## methylated amorphous SiO2 as a model for SiOCH, with 2.8 Si–CH3 nm⁻² and 1.4 OH nm⁻², reaction O-H* + BuCHCH2 → O-(BuCHCH2·H)* (BuCHCH2 = 1-hexene), lateral cell area: 1.45 nm²
rev-vdW-DF2//r2SCAN+rVV10 results
remark: r2SCAN+rVV10 missed its lab check on barriers; one patch of a glass that a learned potential made; the slab may have a lower form
activation barrier (from the adsorbed state): 1.76 eV
transition-state energy (relative to the separated reactants): 1.12 eV

## hydrogen-passivated silicon (001) 2×1 surface having SB steps without rebonded edge atoms, reaction Si3H8(g) + H* → SiH3* + Si2H6(g) (exchange with a surface group; the molecule's Si atom gives one of its own H atoms to the leaving group, and takes the surface's) at a surface Si atom at a step's edge, 4.73 nm² slab cell
ωB97M-V//r2SCAN+rVV10 results
remark: not checked against measurements
activation barrier (from the adsorbed state): 1.67 eV
transition-state energy (relative to the separated reactants): 1.18 eV
reverse barrier (from the adsorbed products): 1.67 eV
overall barrier (largest rise from any state to a later one, desorption included): 1.74 eV

## amorphous Si3N4 with 4.3 NH2 and 4.3 NH per nm², reaction N-H* + AlEt3 → N-AlEt2* + C2H6 (AlEt3 = triethylaluminium), 1.16 nm² cell
rev-vdW-DF2//r2SCAN+rVV10 results
remark: r2SCAN+rVV10 missed its lab check on barriers; its edge-sharing tetrahedra may be unusually reactive; one patch of a glass that a learned potential made; the slab has a lower form
activation barrier (from the adsorbed state): 0.94 eV
transition-state energy (relative to the separated reactants): -0.68 eV

## H-terminated Si0.5Ge0.5(001)-(2×1) apart from the reaction site, pseudomorphically strained to Si (−2.0%), reaction SiH2Cl2(g) → SiH2Cl* + Cl* (dissociative adsorption; SiH2Cl goes to the Ge atom and Cl to the Si atom) at the two atoms of one dimer (bare Si and bare Ge), 2.36 nm² slab cell
r2SCAN+rVV10 results
remark: this method missed its lab check on barriers; a barrierless path may exist; one random arrangement of the alloy
activation barrier (from the adsorbed state): 0.14 eV
transition-state energy (relative to the separated reactants): -0.26 eV
reverse barrier: 1.83 eV
overall barrier (largest rise from any state to a later one): 0.14 eV